DFT results

| crystal | symmetry | case | functional | remark | result |
|---|---|---|---|---|---|
| (10-10) trigonal SrCa2O3 surface | P-3m1, trigonal | thickness t = 9.0 Å | DFT-PBEsol | - | E_vac − E_VBM 2.94 eV |
| (11-20) trigonal Th2N2S surface | P-3m1, trigonal | thickness t = 15.9 Å | hybrid DFT (HSE06) | - | avg. NN distance r_NN 2.445 angstrom; geometric slab thickness excluding atomic radii 14.04 angstrom; minimum interatomic distance 2.223 angstrom |
| trigonal AlGeP | P3m1, trigonal | substitutional Sn on the Ge site (next to 1 Al and 3 Ge), site fraction 1/8 | DFT-PBEsol | - | substitution energy 0.52 eV |
| trigonal Hf2TaSe3Te3 | P3m1, trigonal | neutral Ta on the Hf site (next to 6 Te), vs. pure elements, 36 atoms/cell | DFT (LDA) | doubtful: it includes the strain energy of another functional's geometry | E_form 1.44 eV |
| Mn2FeCo | R3m | (11-20) surface, 3.6 Å film | DFT-PBEsol | doubtful | surface energy 3.05 J m-2 |
| orthorhombic La2Pd4AgSb3 | C222, orthorhombic | substitutional As on the Sb site (5-fold site), site fraction 1/9 | DFT-PBEsol | - | electronic density of states near the Fermi level (within about 0.4 eV) 0.442 states/eV per atom |
| orthorhombic ordered GeSe0.5Te0.5 | Pmc21, orthorhombic | two-dimensional crystal, 1-layer | rev-vdW-DF2 | - | E_vac − E_VBM 4.51 eV |
| (11-20) trigonal Ti3VC2Sb2 surface | P3m1, trigonal | thickness t = 8.0 Å | DFT (r2SCAN) | - | electronic density of states near the Fermi level (within about 0.2 eV) 0.475 states/eV per atom |